Simulation summary

[DFT-r2SCAN] Pd8Ga2Sn in C2/m, monoclinic: electrons per atom (filled shells, Sn 5s) = 1.3, band centre from the Fermi level (filled shells, Sn 5s) = -8.12 eV, electrons per atom (filled shells, Sn 5p) = 2.5, band centre from the Fermi level (filled shells, Sn 5p) = -3.93 eV
[DFT-r2SCAN] K3Bi2(AsO4)3 in C2/c, monoclinic: electrons per atom (filled shells, As 4s) = 0.5, band centre from the valence band top (filled shells, As 4s) = -8.17 eV, electrons per atom (filled shells, As 4p) = 1.2, band centre from the valence band top (filled shells, As 4p) = -4.57 eV, electrons per atom (filled shells, O 2p) = 5.0, band centre from the valence band top (filled shells, O 2p) = -2.35 eV
[r²SCAN+rVV10] Rb2WS4 in Pnma, orthorhombic: electrons per atom (filled shells, Rb 4p) = 6.0, band centre from the valence band top (filled shells, Rb 4p) = -9.87 eV, electrons per atom (filled shells, W 5d) = 4.6, electrons per atom (filled shells, S 3p) = 4.7, band centre from the valence band top (filled shells, S 3p) = -1.81 eV
[DFT-r2SCAN] Rh2NiSb in Pmmn: electrons per atom (filled shells, Sb 5p) = 3.3, band centre from the Fermi level (filled shells, Sb 5p) = -5.20 eV
[DFT-r2SCAN] Ti3PdZn4 in Pmmn, orthorhombic: electrons per atom (filled shells, Ti 3d) = 3.1, band centre from the Fermi level (filled shells, Ti 3d) = -1.31 eV, electrons per atom (filled shells, Pd 4d) = 9.4, band centre from the Fermi level (filled shells, Pd 4d) = -3.59 eV, electrons per atom (filled shells, Zn 3d) = 9.9, band centre from the Fermi level (filled shells, Zn 3d) = -7.50 eV
[DFT-r2SCAN] BaSrIn4 in P-6m2, hexagonal: electrons per atom (filled shells, Ba 5p) = 5.9, band centre from the Fermi level (filled shells, Ba 5p) = -14.08 eV, electrons per atom (filled shells, In 5s) = 1.2, band centre from the Fermi level (filled shells, In 5s) = -5.83 eV, electrons per atom (filled shells, In 5p) = 2.5, band centre from the Fermi level (filled shells, In 5p) = -2.33 eV
[DFT-r2SCAN] Sc3NiRh2In3 in P-62m, hexagonal: electrons per atom (filled shells, Sc 3d) = 1.8, band centre from the Fermi level (filled shells, Sc 3d) = -1.92 eV, electrons per atom (filled shells, Ni 3d) = 8.9, band centre from the Fermi level (filled shells, Ni 3d) = -1.68 eV, electrons per atom (filled shells, Rh 4d) = 8.5, band centre from the Fermi level (filled shells, Rh 4d) = -2.31 eV
[DFT-r2SCAN] Sr2Pd6GaGe in C2/m, monoclinic: electrons per atom (filled shells, Ge 4s) = 1.4, band centre from the Fermi level (filled shells, Ge 4s) = -9.32 eV, electrons per atom (filled shells, Ge 4p) = 2.9, band centre from the Fermi level (filled shells, Ge 4p) = -3.38 eV
[DFT-r2SCAN] Y2NiGe2 in C2/m, monoclinic: electrons per atom (filled shells, Y 4d) = 2.1, band centre from the Fermi level (filled shells, Y 4d) = -2.30 eV, electrons per atom (filled shells, Ni 3d) = 8.9, band centre from the Fermi level (filled shells, Ni 3d) = -1.90 eV, electrons per atom (filled shells, Ge 4s) = 1.4, band centre from the Fermi level (filled shells, Ge 4s) = -8.85 eV
[DFT-r2SCAN] Rb2BaBi2O7 in I4/mmm, tetragonal: electrons per atom (filled shells, Rb 4p) = 6.0, band centre from the Fermi level (filled shells, Rb 4p) = -8.86 eV, electrons per atom (filled shells, Ba 5p) = 5.9, band centre from the Fermi level (filled shells, Ba 5p) = -9.95 eV, electrons per atom (filled shells, Bi 6s) = 1.0, band centre from the Fermi level (filled shells, Bi 6s) = -8.57 eV
[DFT-r2SCAN] La2RuPdC in P4/mmm, tetragonal: electrons per atom (filled shells, La 5d) = 1.9, band centre from the Fermi level (filled shells, La 5d) = -2.19 eV, electrons per atom (filled shells, La 4f) = 0.2, band centre from the Fermi level (filled shells, La 4f) = -1.71 eV, electrons per atom (filled shells, Ru 4d) = 7.1, band centre from the Fermi level (filled shells, Ru 4d) = -2.13 eV
[r²SCAN+rVV10] Rb2TlTeSe in P2_1/m, monoclinic: electrons per atom (filled shells, Rb 4p) = 6.0, band centre from the Fermi level (filled shells, Rb 4p) = -11.68 eV, electrons per atom (filled shells, Tl 6s) = 1.6, band centre from the Fermi level (filled shells, Tl 6s) = -5.94 eV, electrons per atom (filled shells, Tl 6p) = 1.6, electrons per atom (filled shells, Te 5s) = 1.8
[DFT-r2SCAN] Ru2Ir3Zn in P4/mmm, tetragonal: electrons per atom (filled shells, Ru 4d) = 7.1, band centre from the Fermi level (filled shells, Ru 4d) = -3.43 eV, electrons per atom (filled shells, Ir 5d) = 7.9, band centre from the Fermi level (filled shells, Ir 5d) = -3.56 eV, electrons per atom (filled shells, Zn 3d) = 10, band centre from the Fermi level (filled shells, Zn 3d) = -7.40 eV
[r²SCAN+rVV10] C12H14N4O4Zn in C2/c: electrons per atom (filled shells, N 2p) = 3.4, band centre from the valence band top (filled shells, N 2p) = -4.85 eV, electrons per atom (filled shells, H 1s) = 0.7, band centre from the valence band top (filled shells, H 1s) = -5.84 eV
[DFT-r2SCAN] CaCoC2 in Amm2: electrons per atom (filled shells, Co 3d) = 7.8, band centre from the Fermi level (filled shells, Co 3d) = -2.06 eV, electrons per atom (filled shells, C 2p) = 3.5, band centre from the Fermi level (filled shells, C 2p) = -4.80 eV
[DFT-r2SCAN] La6NiAl2 in P-62m, hexagonal: electrons per atom (filled shells, La 5d) = 2.3, band centre from the Fermi level (filled shells, La 5d) = -1.26 eV, electrons per atom (filled shells, La 4f) = 0.1, band centre from the Fermi level (filled shells, La 4f) = -0.96 eV, electrons per atom (filled shells, Ni 3d) = 8.8, band centre from the Fermi level (filled shells, Ni 3d) = -2.13 eV
[r²SCAN+rVV10] PuHBr4 in P-1, triclinic: electrons per atom (filled shells, Pu 6d) = 1.8, electrons per atom (filled shells, Pu 5f) = 5.3, band centre from the valence band top (filled shells, Pu 5f) = -0.65 eV, electrons per atom (filled shells, H 1s) = 0.6, band centre from the valence band top (filled shells, H 1s) = -6.29 eV, electrons per atom (filled shells, Br 4p) = 5.2
[DFT-r2SCAN] Ba4Cu11Te8S2 in Pm, monoclinic: electrons per atom (filled shells, Ba 5p) = 6.0, band centre from the Fermi level (filled shells, Ba 5p) = -13.50 eV, electrons per atom (filled shells, Cu 3d) = 9.8, band centre from the Fermi level (filled shells, Cu 3d) = -2.59 eV, electrons per atom (filled shells, Te 5s) = 1.8, band centre from the Fermi level (filled shells, Te 5s) = -11.55 eV
[DFT-r2SCAN] BaCa2Mg9 in R-3m, rhombohedral: electrons per atom (filled shells, Ba 5p) = 6.0, band centre from the Fermi level (filled shells, Ba 5p) = -13.95 eV
[DFT-r2SCAN] PbCdAs2O7 in P-1, triclinic: electrons per atom (filled shells, As 4s) = 0.5, band centre from the valence band top (filled shells, As 4s) = -8.61 eV, electrons per atom (filled shells, As 4p) = 1.2, band centre from the valence band top (filled shells, As 4p) = -4.77 eV, electrons per atom (filled shells, O 2p) = 5.0, band centre from the valence band top (filled shells, O 2p) = -2.50 eV
[DFT-r2SCAN] NbCuSi in Pnma: electrons per atom (filled shells, Nb 4d) = 4.5, band centre from the Fermi level (filled shells, Nb 4d) = -2.71 eV, electrons per atom (filled shells, Cu 3d) = 9.6, band centre from the Fermi level (filled shells, Cu 3d) = -4.22 eV, electrons per atom (filled shells, Si 3p) = 3.1, band centre from the Fermi level (filled shells, Si 3p) = -4.13 eV
[r²SCAN+rVV10] C7H12CuN5S3 in P2_1/m, monoclinic: electrons per atom (filled shells, H 1s) = 0.6, band centre from the valence band top (filled shells, H 1s) = -7.16 eV, electrons per atom (filled shells, S 3p) = 4.4, band centre from the valence band top (filled shells, S 3p) = -2.65 eV
[DFT-r2SCAN] Hf2ZrNi in P4/mmm, tetragonal: electrons per atom (filled shells, Hf 5d) = 3.1, band centre from the Fermi level (filled shells, Hf 5d) = -1.96 eV, electrons per atom (filled shells, Zr 4d) = 3.2, band centre from the Fermi level (filled shells, Zr 4d) = -1.34 eV, electrons per atom (filled shells, Ni 3d) = 8.8, band centre from the Fermi level (filled shells, Ni 3d) = -2.28 eV
[DFT-r2SCAN] Yb3Cu6Sn5 in Immm, orthorhombic: electrons per atom (filled shells, Sn 5s) = 1.3, band centre from the Fermi level (filled shells, Sn 5s) = -7.78 eV, electrons per atom (filled shells, Sn 5p) = 3.0, band centre from the Fermi level (filled shells, Sn 5p) = -2.98 eV